Calculated properties

With LC-ωPBE-D3(BJ)/SMD//B3LYP-D4 with no outer waters and a literature proton hydration energy, we obtain for the acid dissociation [Pt(C2O4)(H2O)2] ⇌ [Pt(C2O4)(OH)(H2O)]⁻ + H⁺ in water (ligand, in any protonation state: oxalate) (remark: the same calculation in ωB97M-V/SMD missed its lab check; the method's mean absolute error on like measurements is 4.1 log units) a pK_a at 25 °C of 5.2.

With PBE0-D3(BJ)/SMD//B3LYP-D4 with no outer waters and a literature proton hydration energy, we obtain for the loss of H⁺ from [Y(C2H4NO2)(H2O)6]²⁺ to form [Y(C2H4NO2)(OH)(H2O)5]⁺ in aqueous solution (ligand, in any protonation state: glycinate) (remark: the same calculation in ωB97M-V/SMD missed its lab check; the method's mean absolute error on like measurements is 4.1 log units) a pK_a at 25 °C of 10.1.

With ωB97M-V/SMD//B3LYP-D4 with 12 explicit outer waters plus a DLPNO-CCSD(T) correction found without them, we obtain for the reaction [Cd(SO4)(H2O)5](aq) ⇌ [Cd(SO4)(OH)(H2O)3]⁻(aq) + H2O + H⁺(aq) (ligand, in any protonation state: sulfate) (remark: the same calculation in ωB97M-V/SMD missed its lab check; the method's mean absolute error on like measurements is 1.9 log units) a pK_a at 25 °C of 11.7.

Calculations on the formation of [Co(C2O4)(H2O)4]⁺(aq) from [Co(C2HO4)(H2O)5]²⁺(aq) with release of H⁺ and H2O into solution (ligand, in any protonation state: oxalate) with r2SCAN-D4/SMD//B3LYP-D4 with 12 explicit outer waters (remark: the same calculation in ωB97M-V/SMD missed its lab check; the method's mean absolute error on like measurements is 2.6 log units; a structure keeps a stray imaginary mode) yield a pK_a at 25 °C of -7.3.

With ωB97M-V/SMD//B3LYP-D4 with 12 explicit outer waters plus a DLPNO-CCSD(T) correction found without them, we obtain for the aqueous equilibrium [Pb(C2H4NO2)(H2O)3]⁺ ⇌ [Pb(C2H4NO2)(OH)(H2O)] + H2O + H⁺ (ligand, in any protonation state: glycinate) (remark: the same calculation in ωB97M-V/SMD missed its lab check; the method's mean absolute error on like measurements is 1.9 log units) a pK_a at 25 °C of 6.8.

Calculations on the aqueous equilibrium [Ba(C2H3O2)(H2O)8]⁺ ⇌ [Ba(C2H3O2)(OH)(H2O)4] + 3 H2O + H⁺ (ligand, in any protonation state: acetate) with ωB97M-V/SMD//B3LYP-D4 with no outer waters and a literature proton hydration energy (remark: this method missed its lab check; the method's mean absolute error on like measurements is 4.1 log units) yield a pK_a at 25 °C of 16.4 and a ΔrG° at 25 °C of 93.7 kJ mol⁻¹.

Calculations on the aqueous equilibrium [V(NH3)(H2O)5]³⁺ ⇌ [V(NH3)(OH)(H2O)4]²⁺ + H⁺ with PBE0-D3(BJ)/SMD//B3LYP-D4 with 12 explicit outer waters (remark: the same calculation in ωB97M-V/SMD missed its lab check; the method's mean absolute error on like measurements is 2.2 log units) yield a pK_a at 25 °C of -0.8.

Calculations on the aqueous equilibrium [Ce(NO3)(H2O)7]²⁺ ⇌ [Ce(NO3)(OH)(H2O)6]⁺ + H⁺ (ligand, in any protonation state: nitrate) with LC-ωPBE-D3(BJ)/SMD//B3LYP-D4 with no outer waters and a literature proton hydration energy (remark: the same calculation in ωB97M-V/SMD missed its lab check; the method's mean absolute error on like measurements is 4.1 log units) yield a pK_a at 25 °C of 8.9.

With r2SCAN-D4/SMD//B3LYP-D4 with 12 explicit outer waters, we obtain for the loss of H⁺ from [Ru(C2H8N2)(H2O)4]²⁺ to form [Ru(C2H8N2)(OH)(H2O)3]⁺ in aqueous solution (ligand, in any protonation state: ethylenediamine) (remark: the same calculation in ωB97M-V/SMD missed its lab check; the method's mean absolute error on like measurements is 2.6 log units) a pK_a at 25 °C of 5.6.

Calculations on the loss of H⁺ from [Sc(C2H5NO2)(OH)(H2O)4]²⁺ to form [Sc(C2H4NO2)(OH)(H2O)4]⁺ in aqueous solution (ligand, in any protonation state: glycinate) with ωB97M-V/SMD//B3LYP-D4 with 12 explicit outer waters plus a DLPNO-CCSD(T) correction found without them (remark: the same calculation in ωB97M-V/SMD missed its lab check; the method's mean absolute error on like measurements is 1.9 log units) yield a pK_a at 25 °C of 5.3.